We ran DFT-r2SCAN on a Ga dangling bond with two As and one O back-bond near the Al2O3/cation-terminated In0.5Ga0.5As(001) interface (0.5 Å into the In0.5Ga0.5As from interface 1, the upper cation-terminated (001) face of In0.5Ga0.5As against Al2O3, total charge 0, reaction: among the atoms of Ga• + NH3, a step that breaks N-H and forms Ga-H and Al-O) (remark: one path at one site in one model; not checked against measurements) and found that its energy of the initial state with respect to the neutral dangling bond plus free NH3 is -0.49 eV.